Calculations on gaseous Zr(OMe)4(SMe2) (name: (dimethyl sulfide)tetramethoxozirconium) with G0W0@ωB97X-D3(BJ)//ωB97X-D3(BJ) (remark: not checked against measurements) yield an IE of occupied level 19, numbered from the top with degenerate levels merged of 23.1 eV, an IE of occupied level 20, numbered from the top with degenerate levels merged of 25.3 eV, an IE of occupied level 21, numbered from the top with degenerate levels merged of 29.3 eV and an IE of occupied level 22, numbered from the top with degenerate levels merged of 36.7 eV.
With G0W0@ωB97X-D3(BJ)//ωB97X-D3(BJ), we obtain for gaseous Mn(MeCp)(CO) (name: carbonyl(methylcyclopentadienyl)manganese) (remark: not checked against measurements) an IE of occupied level 19, numbered from the top with degenerate levels merged of 14.8 eV, an IE of occupied level 20, numbered from the top with degenerate levels merged of 15.0 eV, an IE of occupied level 21, numbered from the top with degenerate levels merged of 15.0 eV, an IE of occupied level 22, numbered from the top with degenerate levels merged of 16.8 eV, an IE of occupied level 23, numbered from the top with degenerate levels merged of 17.7 eV and an IE of occupied level 24, numbered from the top with degenerate levels merged of 18.1 eV.